## CuAgIn2S4 (Ama2)
hybrid DFT (HSE06) results
remark: doubtful: it includes the strain energy of another functional's geometry
ΔE_mix vs. Ama2 AgInS2 and Ama2 CuInS2: 16.84 meV/atom